Task: estimate the r2SCAN+rVV10 result for the reaction MoO2Cl2 → MoO2Cl2* (in which the surface's O-Si bond parts) at a full inhibitor layer of (dimethylamino)trimethylsilane (bound by SiMe3(NMe2) → SiC3H9* + C2H6N*; 0.7 per nm²) on SiO2 (amorphous, dried, strained exposed Si, 1.4 free OH/nm²) (1.45 nm² cell) (remark: not checked against measurements; an unconfirmed saddle; one patch of a glass that a learned potential made; the slab has a lower form).
Answer: ΔE_TS (vs. separated reactants) -0.14 eV and activation barrier relative to the adsorbed state 0.73 eV